DFT results

MgZnSe2 (R3m, no. 160) (+0.8% biaxial strain in the (10-10) plane) was studied in DFT-PBEsol, where its calculated minimum direct band gap equals 1.505 eV.